Computed values

[DD-RSH-CAM] As2S2Se in R3m, No. 160, +0.5% biaxial strain in the (0001) plane: calculated smallest direct gap = 1.069 eV
[HSE06] SrZrN2 in I-42d, No. 122, at 4.5 GPa: calculated smallest direct gap = 3.690 eV, hole mass (harmonic mean over directions) = 0.975 m_e
[optB88-vdW] tetragonal bismuth oxide bromide: calculated smallest direct gap = 2.135 eV [experiment: smallest direct gap = 3.0 eV (293 K, optical absorption)]
[r2SCAN] Sc4In2GaN7 in I4mm, No. 107, +1.6% uniaxial strain along [001]: calculated smallest direct gap = 0.741 eV
[PBEsol] ScGaAl2O6 in P-3m1, -3% uniaxial strain along [0001]: calculated smallest direct gap = 3.399 eV
[r2SCAN+D3(BJ)] C2H6N10O2 in P-1, No. 2, at 2 GPa: calculated smallest direct gap = 3.449 eV
[HSE06] CdSn4Se5 in I4/m, at 3 GPa: calculated smallest direct gap = 0.351 eV
[PBE0@PBE] kyanite (Al2SiO5) in P-1, No. 2, -0.8% uniaxial strain along [100]: calculated smallest direct gap = 8.647 eV [experiment: unstrained Al2SiO5 (kyanite, P-1): band gap = 9.4 eV (300 K, normal-incidence specular reflectance)]
[PBEsol] SrCa5Te6 in C2/m: calculated smallest direct gap = 2.152 eV
[r2SCAN+rVV10] α-tin monoselenide, -1.5% uniaxial strain along [001]: calculated smallest direct gap = 1.113 eV [experiment: unstrained SnSe (orthorhombic, Pnma): smallest direct gap = 1.2 eV (300 K)]
[HSE06] Al3GaSe6 in Cm, No. 8, +3% biaxial strain in the (001) plane: calculated smallest direct gap = 3.075 eV, hole mass (harmonic mean over directions) = 0.602 m_e, energy relative to the unstrained cell = 9.255 meV/atom, mean in-plane stress, positive in tension = 1.762 GPa
[r2SCAN] Li2CdGeS3Se in Cm, No. 8: calculated smallest direct gap = 2.406 eV